{"compound": "LaYGeI2", "system": "freestanding sheet, biaxially strained in plane by -0.75%", "method": "LDA (VWN)", "remark": "doubtful: the gap is so narrow that the bands may be inverted", "hole mass (harmonic mean over directions) [m_e]": 0.485}